Computed values

Sr3CoPtO6 [R-3c], Fe substitutional on Co, substituted fraction x = 1/4 | SOGGA (remark: doubtful: the run may have ended in a false, metastable or unconverged electronic or spin state) | largest spin moment on one atom 3.755 μB
Na3CrO4, (100) film, about 10 Å thick (on the ordered crystal's own axes) | HSE06 hybrid DFT | largest spin moment on one atom 0.898 μB
ε-indium monoselenide [P-6m2], Au substitutional on Se (site 1 of 2), substituted fraction x = 1/16 | optB88-vdW | largest spin moment on one atom 0.098 μB
CoTeO3 [Pnma] | r2SCAN+rVV10 (remark: not the ground state) | largest spin moment on one atom 2.645 μB
LaMoO4 [I41/amd] | MS0 | largest spin moment on one atom 0.730 μB
CuC4N2H4Cl2 [C2/m], freestanding sheet, thickness 1 layer | HSE06+D3 | largest spin moment on one atom 0.662 μB
Cr2HfZrN4 [R3m], Ni substituting for Cr (site 1 of 2), 1 in 8 | DFT (PBEsol) | largest spin moment on one atom 2.255 μB
Cs2MnBr6 [Fm-3m] | EV93 | largest spin moment on one atom 3.133 μB
CaMnOS [Cmc21], (100) surface, 9.4 Å film | HISS (remark: not the ground state) | largest spin moment on one atom 4.217 μB
YMoW3Cu3O12 [R-3] | DFT (PBEsol) (remark: doubtful: differences from other cells or methods may come from unequal k-meshes, smearings or other settings) | largest spin moment on one atom 0.950 μB
NiTcBr6 [P-31m] | PBEsol+SOC (remark: doubtful: the run may have ended in a false, metastable or unconverged electronic or spin state) | largest spin moment on one atom 1.261 μB
chromium antimony triselenide [Pnma] | r2SCAN+rVV10 | largest spin moment on one atom 3.055 μB
LiRaFeF6(11-20) surface [P312], 8.0 Å thick film | HISS | largest spin moment on one atom 4.308 μB
PuI3 [Cmcm] | LDA+U | largest spin moment on one atom 4.897 μB
VPt4S3Se7 [Cm], freestanding sheet, thickness 1 layer | r2SCAN+D3(BJ) | largest spin moment on one atom 1.341 μB
Ba2NiF6, (0001) surface slab, thickness ≈ 9 Å, indices referred to the ordered cell, Pb substituted for the outermost Ba | HSE06 hybrid DFT | largest spin moment on one atom 1.766 μB
AcFePb2O6 [R3] | N12 | largest spin moment on one atom 1.072 μB
VSn2PtS8 [Cm], freestanding sheet, 2 ML | HSE06+D3(BJ) | largest spin moment on one atom 1.128 μB
Np2Rh2In(100) surface [P4/mbm], 3.7 Å thick film | HISS (remark: doubtful: differences from other cells or methods may come from unequal k-meshes, smearings or other settings) | largest spin moment on one atom 3.664 μB
NaMn3O6(010) surface [C2/m], 12.6 Å thick film | r2SCAN meta-GGA | largest spin moment on one atom 3.603 μB
Rb2ReBr6 [Fm-3m] | HSE06 hybrid DFT (remark: not the ground state) | largest spin moment on one atom 2.268 μB
Fe2P2O7 [C2/m], (010) surface, 11.9 Å film | r2SCAN+rVV10 | largest spin moment on one atom 3.482 μB
PtAgF4 [Fmmm], Co substituting for Pt, 1 in 4 | DFT (PBEsol) | largest spin moment on one atom 1.659 μB
Li2FeCoO4 [Imm2] | DFT (PBEsol) | largest spin moment on one atom 0.920 μB